isolated neutral N–Co atom pair, lowest electronic state found, classical scattering by the repulsive part of the potential, by centre-of-mass energy
functional: scalar-relativistic CCSD(T)
remark: not checked against measurements
transport cross section at 100 eV: 1.83 Å²
transport cross section at 300 eV: 1.10 Å²

intermediate in the aqueous cleavage of the Si-Si bond of SiH2(OH)-SiH2PH2 (a cluster model of phosphorus-doped silicon) by water, 3 further explicit waters, in pure water, direct path with no adduct; at this point: with the bond broken and a new group on the center
functional: ωB97M-V/SMD//B3LYP-D4
intrinsic atomic orbital partial charge on the central silicon atom: 1.37 e
q_IAO(leaving Si): -0.17 e

Si(CH₃)₂(OH)–OH + F⁻(aq) (Si–O cleavage, low-k OSG cluster model), 3 further explicit waters, etchant at 1 mol/L, associative path
functional: ωB97M-V/SMD//B3LYP-D4
remark: this method missed its lab check
electronic energy ΔE of the prereaction complex referenced to the free reactants: -49.1 kJ mol⁻¹
electronic energy of TS1 (Si–F bond formation) relative to the isolated reactants: -0.4 kJ mol⁻¹
relative electronic energy of the adduct intermediate (separated reactants set to zero): -9.7 kJ mol⁻¹
electronic energy of TS2 (Si-O bond cleavage) relative to the separated reactants: 27.7 kJ mol⁻¹
electronic energy change from the isolated reactants to the product complex: -26.1 kJ mol⁻¹

atomistic model 4 of SiO₂ on the basal planes of 4H-SiC, C atom (bonded to 3 Si at 1.88 Å; 0.0 Å from the defect's centre; 0.4 Å into the amorphous SiO2 from the interface at the Si face (0001) of 4H-SiC) at a C dangling bond (backed by three Si, a C adatom on the hollow site) (charge -1; 0.4 Å into the amorphous SiO2 from the interface at the Si face (0001) of 4H-SiC) in a stack
functional: r2SCAN ΔSCF on HSE06 geometries
remark: atoms' shifts narrowly missed their lab check; one small model of the interface; includes this model's interface dipole
shift in the carbon 1s core-electron binding energy from its mean inside the pristine 4H-SiC: -1.87 eV

CoCl₂(101̄4) surface, reaction Co(hfac)* + Cl* → Co vacancy + CoCl(hfac)(g) at a top Co atom (originally bonded to 5 Cl), 1.49 nm² cell
functional: ωB97M-V//r2SCAN+rVV10
remark: not checked against measurements
desorption energy (E_des) of the etch product: 2.50 eV

SiH₂Br on Si-terminated C54-TiSi₂(111)
functional: rev-vdW-DF2
Bader charge on the adsorbate (net): -0.37 e
ΔWF on adsorption, 1.36 nm² per adsorbate: 0.28 eV
top harmonic vibrational frequency of the adsorbed species: 2086 1/cm

Cl at the coincidence interface of Mo(110) with Ti(0001), one solute atom per 1.05 nm², matched at 15:14 surface cells, rotated by 0.4°, Ti strained by 1.4% and -0.6%
functional: PBEsol
remark: not checked against measurements; an idealized interface, with no sites tried inside the Ti; the partner has distorted; a lower, rearranged form isn't counted
E_seg at the most favorable segregation site, relative to a substitutional site in bulk Mo (negative if bound): -1.61 eV

product-side complex on the gas-phase ligand-exchange pathway from RhCl₃ + AlH₃ to RhHCl₂ + AlH₂Cl, singlet
functional: ωB97X-D3(BJ)
Al–Cl distance (bond formed in the reaction): 2.10 Å
Mayer bond order (MBO) of the Al–Cl bond created during the reaction: 1.19

freestanding Hf₀.₅Zr₀.₅O₂ membrane with (110) faces and 2 cation layers, derived from the tetragonal P42/nmc polymorph, indexed on a 3.6 × 3.6 × 5.2 Å cell, Hf and Zr in alternate planes, with 2 × (O replaced by 2 F) on each face per 26 Å² cell
functional: r2SCAN+rVV10
remark: not checked against measurements; the film left that phase as it relaxed, and what it became depends on the search
average surface M–F_2c bond length: 2.11 Å
average q_Bader of surface F bound to 2 cations: -0.74 e
average surface M–O_3c bond length: 2.07 Å
average q_Bader of surface O bound to 3 cations: -1.28 e

gas-phase reaction MoEt5 → MoHEt4 + C2H4
functional: r2SCAN-D4//PBE0-D3(BJ)
remark: not checked against measurements
298 K reaction enthalpy: 92.5 kJ mol⁻¹

non-crystalline In–Ga–Zn oxide with [In]:[Ga]:[Zn] = 2:2:1, In atom (bonded to 6 O at 2.12 to 2.61 Å), defect-free, quenched sample 1
functional: r2SCAN with semicore states
remark: such values missed their lab check, which had only other elements; a learned potential made the glass
nuclear quadrupole interaction constant C_Q(¹¹⁵In): 354 MHz

bare Ru(0001) surface, Cl atom (bonded to Ga, and to Ru of the surface; one of 3 alike) of intact adsorbed GaCl3, coverage 0.99 per nm²
functional: PBEsol ΔSCF on r2SCAN+rVV10 geometries
remark: its lab check passed, but had no case like this; at best metastable, as a reacted form is lower
Cl 2p3/2 core-level binding energy (CLBE, Fermi-level reference, aligned to one measured peak): 198.62 eV